Calculated properties

Compound	Case	Theory	W-O Wiberg bond order (bond to the leaving group)	Intrinsic atomic orbital charge on the central W [e]	Intrinsic atomic orbital charge on the leaving O [e]
first intermediate species in the mechanism by which H₂PO₄⁻ splits the W–O linkage of WO₂(OH)–OWO₂OH (a molecular cluster model of WO₃) in water	3 further explicit waters, etchant at 1 mol/L, a path on which the metal first binds the new group; at this point: with the bond whole and a new group other than water on the metal	ωB97M-V/SMD//B3LYP-D4	0.39	2.06	-0.85